DFT results

Within optB88-vdW//rev-vdW-DF2, loss of one H atom from adsorbed AlH2F to the surface, forming AlHF* and H*, on Al-terminated RuAl(100) (remark: the same calculation in rev-vdW-DF2 missed its lab check) is found to have an ETS − EIS, with the adsorbed reactant as initial state of 1.05 eV and a transition-state energy relative to the gas-phase reactant of -1.33 eV.
Within ωB97M-V//ωB97X-D3(BJ), gaseous IrBr2⁻ (anion of: iridium dibromide) is found to have a spin multiplicity of the lowest electronic state of 3.